## amorphous SiO2 with 4.1 OH per nm², reaction OH* + aniline → NHPh* + H2O (surface group's replacement), 1.45 nm² cell
ωB97M-V//r2SCAN+rVV10 results
remark: not checked against measurements; a higher saddle may lie on the way; one patch of a glass that a learned potential made
Ea (relative to the adsorbed state): 1.81 eV
apparent activation energy (TS relative to the separated reactants): 0.64 eV
reverse activation barrier measured from the adsorbed final state: 0.76 eV
overall energy barrier including desorption (largest rise from any state to a later one): 1.81 eV

## wurtzite AlN alloyed with Ca and Hf at 12.5% and 12.5% of the cation sites, respectively, stress-free, one Al36Ca6Hf6N48 SQS, homogeneous ferroelectric reversal along the path through the layered-hexagonal nonpolar reference
r2SCAN+rVV10 results
remark: not checked against measurements
ferroelectric switching energy barrier: 166.0 meV per formula unit
reaction energy of polarization switching, E_final − E_initial, without dopant rearrangement: -10.3 meV per formula unit
Ps = ΔP/2 along the c axis: 116.2 μC cm⁻²

## the reaction MoO2I2* + AlH3* → AlH3I* + MoO2I* on Mo(110)
optB88-vdW//rev-vdW-DF2 results
remark: this method puts whole depositions too far uphill; a bond is so stretched that an adsorbate may be little more than its pieces
reaction energy at infinite separation of the adsorbed species: 0.37 eV

## Si(001)-(2×1):H surface (termination intact outside the sites involved), band of the wag of BH2 bonded to two Si (one mode per cell) at the reacting site after the step B2H6(g) → BH3* + BH3(g) (at the two atoms of one dimer (bare Si and bare Si)), 2.4 nm² surface cell
GGA-PBEsol results
remark: not checked against measurements; the product may have lower forms; rough, from few k-points
IR intensity per cell summed over both in-plane directions: 29 km/mol

## monoclinic HfO2 [P2_1/c], F_O-N_i complex, charge 0, at a 3-fold site of O, C1 symmetry, local vibrational mode: the only one, mainly a stretch of O-N
r²SCAN results
remark: its lab check passed, but had no case like this
harmonic wavenumber: 882 cm-1
ν̃_harm (¹⁴N → ¹⁵N at the defect's N): 865 cm-1
ω_harm (¹⁶O→¹⁸O, one O at 1.50 Å from defect N): 867 cm-1

## amorphous In2O3 with an amorphous HfO2 overlayer, In atom (bonded to 4 O at 2.00 to 2.09 Å; 3.4 Å into the amorphous In2O3 from the interface) in a stack
r2SCAN ΔSCF on HSE06 geometries results
remark: atoms' shifts narrowly missed their lab check; one small model of the interface
In 3d chemical shift from the average binding energy in the bulk-like region of the amorphous In2O3: 0.18 eV

## wurtzite AlN with Ga on 83.3% of the cation sites, stress-free, one quasi-random Ga40Al8N48 cell
HSE results
remark: this method missed its lab check
theoretical E_gap (counting any defect levels): 3.60 eV

## C2H2/Co(0001), clean surface, not dissociated, surface concentration 1.19E14 cm-2
vdW-DF2 results
d_min(C_ads-Co_surf): 2.05 Å

## CH3CH2CH2 adsorbed on Al-terminated θ-CuAl2(001)
rev-vdW-DF2 results
remark: this method missed its lab check
E_f (vs. CH4(g), H2(g)): 1.43 eV

## a-InGaZnO4 (low density, 5.53 g/cc), Ga atom (neighbours O at 1.80, 1.81 and 1.91 Å; nearest metal Zn at 2.76 Å; 1.65 Å from the defect) with the most spin in its sphere at an O vacancy (charge +1; the missing O was bonded to 1 Ga and 2 Zn; nearest metals Ga at 1.6 Å, Zn at 1.9 Å, Ga at 3.0 Å, Zn at 3.2 Å and Ga at 3.7 Å)
r²SCAN results
remark: a learned potential made the glass; this form is never the stable one in HSE06
s-orbital spin population in the atom's PAW sphere: 0.067 electrons
atomic p spin population (PAW sphere): 0.092 electrons
net spin of d character in the atom's projector augmented-wave sphere: 0.011 electrons

## H at the Σ3 (111)[1-10] symmetric tilt grain boundary in fcc Ir, one solute atom per 0.77 nm²
r²SCAN results
remark: only its sign was checked against measurements
ΔW_sep per solute atom (Rice-Wang), as-cleaved solute site, negative for embrittlement: -1.51 eV
ΔW_sep per unit area, no solute redistribution after cleavage: -0.31 J m⁻²

## Cu + Ta system (two neutral atoms in free space), pair potential normalized to the Coulomb repulsion of the bare nuclei, lowest electronic state obtained
scalar-relativistic r2SCAN results
remark: not checked against measurements; lacks spin-orbit coupling, which matters here
screening function χ at an internuclear separation of 1 Å: 0.00468
screening function χ at an internuclear separation of 1.1 Å: 0.00312
screening function χ at an internuclear separation of 1.2 Å: 0.00207
screening function χ at an internuclear separation of 1.3 Å: 0.00137
screening function χ at an internuclear separation of 1.4 Å: 0.000895
screening function χ at an internuclear separation of 1.5 Å: 0.000567

## interstitial H in amorphous In-Ga-Zn oxide (In:Ga:Zn = 2:1:1), mean over sites, Fermi level at the conduction band minimum, against ½H2
HSE06 (relaxed in HSE06) results
remark: a learned potential made the glass; not checked against measurements
formation energy of the defect in the +1 charge state: -0.76 eV
E_form at charge -1 (only hydride sites included at charge -1): 1.22 eV

## the gas-phase reaction Zr(NMe2)3(OH) → Zr(NMe2)2(OH) + NMe2
PBE0-D3(BJ) results
Zr-N bond length to the leaving ligand in the reactant: 2.043 Å
total Wiberg-Mayer bond order to the leaving ligand: 0.95
inverse compliance constant of the breaking bond: 277 N/m
QTAIM charge of the leaving ligand in the reactant: -0.59 e
ΔE_elec for dissociation into unrelaxed fragments: 389 kJ mol⁻¹

## Hf in place of one Co atom 0.1 Å below the Co/Si-terminated CoSi(100) surface
rev-vdW-DF2 results
remark: this method missed its lab check on pure metals; the clean slab may be magnetic
formation energy of substitutional Hf on the Co site, referenced to solid Hf and ferromagnetic solid Co: 0.71 eV

## clean RuAl(110) surface, Si atom (in H4NSi3; bonded to H and N, and to 2 Ru and Al of the surface) of reacted trisilylamine (split into H4NSi3 (on Al and Ru) and 5 × H (on Ru)), adsorbate coverage of 1.00 per nm²
r2SCAN on r2SCAN+rVV10 geometries results
remark: other products may be lower
initial-state Bader charge of Si (no core hole): 1.76 e
Bader atomic charge q(Si) in the core-hole final state, hole charge counted: 0.82 e
adsorbate Bader electron gain in the core-hole state (overstates charge transfer): 1.54

## gaseous TiCpF3, name: (cyclopentadienyl)trifluorotitanium
ωB97M-V without VV10//ωB97X-D3(BJ) results
remark: not checked against measurements
mean static electronic polarizability ⟨α⟩: 12.4 Å^3

## amorphous In-Ga oxide (In:Ga = 1:1), O atom (bonded to 1 In and 2 Ga at 1.82 to 2.21 Å), defect-free, quenched sample 2
LAK on r2SCAN geometries results
remark: such values missed their lab check; a learned potential made the glass
NQCC C_Q for ¹⁷O: 4.11 MHz

## cubic W [Im-3m], interstitial Cl at the 1/2⟨111⟩ 71° mixed dislocation, b = 1/2⟨111⟩, line direction ⟨111⟩, slip plane (110), defect spacing of 8.2 Å along the line
r2SCAN on PBEsol geometries results
remark: this method missed its lab check
defect–dislocation binding energy, positive for attraction: 6.36 eV

## clean (0001) surface of ruthenium, H2O adsorbed on a full inhibitor layer of trimethoxy(propyl)silane (bound by Si(nPr)(OMe)3 → SiC6H15O3* + ½ H2; 1.9 per nm²), supercell area 1.57 nm², p_gas = 10 Pa
transition-state theory on r2SCAN+rVV10 results
remark: this method missed its lab check on layers' densities and losses
log10 θeq of the intact molecule at 250 °C, neglecting reactions: -8.6

## OH⁻-induced splitting of SiF3-OSi(OH)3 (SiO2 model cluster) at its Si–O bond under aqueous conditions, 1 M etchant, 3 more waters treated explicitly, associative channel
ωB97M-V/SMD//B3LYP-D4 results
remark: this method missed its lab check
ΔG‡ component at 25 °C from the electronic energy in vacuum: 144.7 kJ mol⁻¹
continuum solvation contribution to the Gibbs energy of activation at 25 °C: -74.0 kJ mol⁻¹
ZPE correction to the activation free energy at 25 °C: -10.0 kJ mol⁻¹
ΔH‡_thermal (25 °C, excl. ZPE): -7.0 kJ mol⁻¹
ΔG‡ − ΔH‡ at 25 °C (entropic term, −TΔS‡): 16.2 kJ mol⁻¹

## W(110)/a-HfO2/W(110) (+6.2 O/nm²), model's only W atom bonded to eight W and three O in the electrode in a stack
PBEsol on r2SCAN geometries results
remark: atoms' shifts narrowly missed their lab check; one small model of the interface; the stack has a lower, rebuilt form
W 4f XPS chemical shift in the initial-state picture, measured from the mean line position inside the electrode: 0.79 eV

## In-Ga-Zn oxide (amorphous, 3:1:1 metal atomic ratio), O atom (bonded to 3 In; 3.00 Å from the defect) at an O vacancy holding one H (charge -1; as H on metal; the missing O was bonded to 2 In and 1 Zn; nearest metals In at 1.6 Å, In at 2.1 Å, In at 2.2 Å, Zn at 2.6 Å and Zn at 3.1 Å)
r²SCAN results
remark: such values missed their lab check; a learned potential made the glass; it may ionize in a larger cell; metals trap two of the electrons, and in HSE06 such forms are almost never as stable as charge +1
NQCC C_Q for ¹⁷O: -3.71 MHz
asymmetry parameter of the nuclear quadrupole interaction: 0.53

## perovskite SrTiO3/LaScO3 (111) superlattice, period of 1 + 1 cation planes, relaxed to zero stress, Pc symmetry
GGA-PBEsol results
remark: not checked against measurements
ω_min of the optical phonons at Γ (40-atom cell, nonanalytic term excluded): 71 cm-1
highest long-wavelength optical phonon frequency (40-atom cell, no longitudinal-transverse splitting): 742 cm-1